Simulation summary

With HSE06 hybrid DFT, we obtain for CsNaPdO2 in C2/m (remark: doubtful) a hole effective mass (harmonic mean over directions) of 2.713 mₑ. With GGA-PBEsol, we obtain for CsRbLi2Se2 in P4mm a hole effective mass (harmonic mean over directions) of 0.875 mₑ, a GH of 12.72 GPa, a VRH Young's modulus of 31.75 GPa, an elastic stiffness constant C11 of 43.41 GPa and an elastic stiffness constant C12 of 9.99 GPa. With GGA-PBEsol, we obtain for BaSrHfPtO₆ in Cm (remark: doubtful) a hole effective mass (harmonic mean over directions) of 2.187 mₑ. Calculations on CsClF₆ in R3̄m with HSE06 hybrid DFT (remark: doubtful) yield a hole effective mass (harmonic mean over directions) of 7.366 mₑ. Calculations on Pb3Zr2HfO9 in P3m1 with DFT-LDA yield a hole effective mass (harmonic mean over directions) of 0.918 mₑ. Calculations on Lu4O4HF3 in Pm with GGA-PBEsol (remark: doubtful) yield a hole effective mass (harmonic mean over directions) of 2.364 mₑ. With DFT-LDA, we obtain for Na₂ZnSiTe₄ in I4̄ a hole effective mass (harmonic mean over directions) of 0.367 mₑ. Calculations on BaSrZr₂O₆ in I4̄2m with AM05 (remark: doubtful) yield a hole effective mass (harmonic mean over directions) of 2.712 mₑ. With mTASK, we obtain for InAl₂NP₂ in I4̄m2 a hole effective mass (harmonic mean over directions) of 0.325 mₑ. With DFT-LDA, we obtain for LiIrBiAsO₆ in R3 a hole effective mass (harmonic mean over directions) of 3.863 mₑ. Calculations on Al2PAs in I-42d with GGA-PBEsol yield a hole effective mass (harmonic mean over directions) of 0.287 mₑ, a GH of 42.72 GPa, a VRH Young's modulus of 108.7 GPa, an elastic stiffness constant C11 of 118.0 GPa and an elastic stiffness constant C12 of 60.00 GPa. With r2SCAN meta-GGA, we obtain for Al₂S₂Te in I4₁md a hole effective mass (harmonic mean over directions) of 1.757 mₑ, a GH of 23.19 GPa, a VRH Young's modulus of 55.90 GPa, an elastic stiffness constant C11 of 70.43 GPa and an elastic stiffness constant C12 of 10.20 GPa. Calculations on Al₄GeHfO₁₀ in Amm2 with GGA-PBEsol (remark: doubtful) yield a hole effective mass (harmonic mean over directions) of 1.278 mₑ. With r2SCAN+SOC, we obtain for Zn₂GeSeS₃ in Cm (remark: doubtful) a hole effective mass (harmonic mean over directions) of 0.595 mₑ. Calculations on Sb₂S₂Te in R3̄m with PBEsol+D3 yield a hole effective mass (harmonic mean over directions) of 0.093 mₑ, a GH of 32.15 GPa, a VRH Young's modulus of 81.02 GPa, an elastic stiffness constant C11 of 104.7 GPa and an elastic stiffness constant C12 of 34.23 GPa. Calculations on Mg4ZnO5 in R-3m with r2SCAN meta-GGA yield a hole effective mass (harmonic mean over directions) of 1.241 mₑ. Calculations on Na2GaAlO4 in I-4 with TM yield a hole effective mass (harmonic mean over directions) of 2.870 mₑ. With r2SCAN+rVV10, we obtain for CsPbInCl₆ in P312 (remark: doubtful) a hole effective mass (harmonic mean over directions) of 7.407 mₑ. Calculations on LiNbOsSn in F-43m with mBEEF yield a hole effective mass (harmonic mean over directions) of 0.472 mₑ. Calculations on Li6TePo2 in Immm with GGA-PBEsol yield a hole effective mass (harmonic mean over directions) of 0.374 mₑ, a GH of 16.57 GPa, a VRH Young's modulus of 40.71 GPa, a highest Γ-point phonon frequency of the simulation cell of 349.2 cm⁻¹, a Poisson's ratio (Hill) of 0.229 and a vL (polycrystal) of 3.209 km s⁻¹. Calculations on Ba₂WO₅ in C2/c with HSE06 hybrid DFT (remark: doubtful) yield a hole effective mass (harmonic mean over directions) of 1.993 mₑ. Calculations on K5CuO2Te in P4/mmm with GGA-PBEsol (remark: doubtful) yield a hole effective mass (harmonic mean over directions) of 2.699 mₑ. With GGA-PBEsol, we obtain for FrLaO₂ in P6₃/mmc (remark: doubtful) a hole effective mass (harmonic mean over directions) of 1.122 mₑ. Calculations on BaCaPdO₄ in P2/m with DFT-LDA (remark: doubtful) yield a hole effective mass (harmonic mean over directions) of 1.421 mₑ.